K2O19Si8Zn2 (C2) was studied in r2SCAN meta-GGA, where its formation energy equals -2.8 eV atom⁻¹.
B2CrW (Amm2) was studied in r2SCAN meta-GGA, where its formation energy equals -0.4 eV atom⁻¹.
TiYZn2 (P4/mmm) was studied in r2SCAN meta-GGA, where its formation energy equals -0.3 eV atom⁻¹.
Within r2SCAN meta-GGA, Y2Zr (I4/mmm) is found to have a formation energy of 0.1 eV atom⁻¹.
Within r2SCAN meta-GGA, Ru5V4Zn (P4/mmm) is found to have a formation energy of -0.3 eV atom⁻¹.
Within r2SCAN meta-GGA, Tl2AcMnO6 (P1) is found to have a formation energy of -1.7 eV atom⁻¹.
Within r2SCAN meta-GGA, Sc3RuPd2 (P4/mmm) is found to have a formation energy of -0.9 eV atom⁻¹.
weberite-type Gd3NbO7 (Cmcm) was studied in r2SCAN meta-GGA, where its formation energy equals -3.5 eV atom⁻¹.
Within r2SCAN meta-GGA, Sc3RuRh2Ge3 (Amm2) is found to have a formation energy of -1.0 eV atom⁻¹.
Within r2SCAN meta-GGA, Al3Au4InY2 (P-4m2) is found to have a formation energy of -0.7 eV atom⁻¹.
Within r2SCAN meta-GGA, CoIrNi14 (Amm2) is found to have a formation energy of 0.0 eV atom⁻¹.
Sr6CeO8 (Fm-3m) was studied in r2SCAN meta-GGA, where its formation energy equals -3.1 eV atom⁻¹.
Within r2SCAN+rVV10, La4PtRhTe2 (P2/m) is found to have a formation energy of -1.4 eV atom⁻¹.
Ag2MgSbS4 (I-4) was studied in r2SCAN+rVV10, where its formation energy equals -0.4 eV atom⁻¹.
Within r2SCAN+rVV10, C9H13NO2S (P21) is found to have a formation energy of -0.2 eV atom⁻¹.
Within r2SCAN meta-GGA, NaLi3Ge2 (Pnma) is found to have a formation energy of -0.3 eV atom⁻¹.
Ge3RhY (P2/m) was studied in r2SCAN meta-GGA, where its formation energy equals -0.7 eV atom⁻¹.
AuIn2Sr (Cmcm) was studied in r2SCAN meta-GGA, where its formation energy equals -0.6 eV atom⁻¹.
AgNb3S6 (P6_3/mcm) was studied in r2SCAN meta-GGA, where its formation energy equals -1.1 eV atom⁻¹.
Within r2SCAN meta-GGA, Ge4Zr5 (P6_3/mcm) is found to have a formation energy of -0.9 eV atom⁻¹.
Ga2NiSr3 (Pnma) was studied in r2SCAN meta-GGA, where its formation energy equals -0.3 eV atom⁻¹.
Ce2KO8Pa (P2/m) was studied in r2SCAN meta-GGA, where its formation energy equals -3.2 eV atom⁻¹.
Within r2SCAN+rVV10, Bi5SnY8 (I-4) is found to have a formation energy of -1.0 eV atom⁻¹.
Na3Be2F8 (R-3m) was studied in r2SCAN meta-GGA, where its formation energy equals -3.0 eV atom⁻¹.